At the PBEsol ΔSCF on r2SCAN geometries level, a Mo-on-Si substitution (Mo(Si)) in 4H-SiC (4H polytype, charge +2, on the Si site with 4 C at 1.89 to 1.90 Å, atom: Mo with 4 C at 1.94 to 1.96 Å, part of the defect) (remark: such values missed their lab check, which had only other elements; less sure, as charge may have moved towards the hole) shows a Mo 3d core-level binding energy shift relative to interstitial Mo in charge state 0 of 3.86 eV.
At the DFT (LDA) level, TiO2:Ga,Sb (rutile, 2 Ga_Ti + 2 Sb_Ti in 8 f.u.) (lowest arrangement found, stress-free, space group Cmmm, the ideal rutile cell's axes a ≤ b, single domain at 0 K and fixed strain) (remark: the same calculation in r2SCAN+rVV10 missed its lab check; undoped rutile TiO2 comes out much too soft) shows a lowest eigenvalue of ε(0) of 20.7, a middle eigenvalue of the static dielectric tensor of 29.4 and a largest eigenvalue of the static dielectric tensor of 78.8.
According to ωB97M-V with measured sublimation enthalpies, the reaction MoH2(EtCp)2(g) + 4 CH3CH(CH3)OH(g) → Mo(s) + 4 CH3C(CH3)O(g) + 7 C2H4(g) (remark: this method missed its lab check) has a reaction enthalpy ΔH at T = 298 K of 4.32 eV.
According to DFT-r2SCAN, C on Si's site next to a vacancy of Si in zinc-blende SiGe (space group F-43m) (an ordered alloy, net spin 1 μB at charge -1 and 0 μB at charge -2) (remark: the spin is unsure; the same atoms are lower as another defect; such energies were too low in their lab check) has a vertical transition energy for radiative electron capture, initial charge state -1 of 0.13 eV, a vertical photoionisation energy for electron release from charge state -2 of 0.33 eV, an Eem^vert (h⁺ capture, initial q = -2) of 0.44 eV and a vertical absorption energy for exciting a valence band electron to the defect at charge -1 of 0.65 eV.